monoclinic ZrO2 in P21/c, Cl on O's site next to Nb on Zr's site, charge +1, spin 1/2, on the O site with 3 Zr at a mean 2.09 Å, about C1 symmetry, nucleus: Zr with 7 O at 2.04 to 2.26 Å, 3.35 Å from the atom with the most spin; PBEsol on HSE06 geometries (remark: hardly checked against measurements for such a metal; the isotropic part lacks core polarization); ⁹¹Zr anisotropic hyperfine coupling constant b (A∥ = a + 2b): 0.59 MHz